Formula	Symmetry	Case	Theory	Formation energy [eV]
SrZn2InGa	I4mm	neutral V_Zn, 25-atom simulation cell, with respect to the elemental phases	PET-OMAD-S (machine-learned potential)	0.74
Ti4SiC2Sb	P-6m2	neutral Ti_Sb, 32-atom simulation cell, with respect to the elemental phases	r2SCAN+SOC	0.25
In4AlN2As3	P1	neutral N interstitial, 30-atom cell, from the pure elements	r2SCAN	1.97
Ta2WMo2S10	-	neutral V_S (next to 3 Mo) in a sheet, 30-atom simulation cell, with respect to the elemental phases	r2SCAN	3.00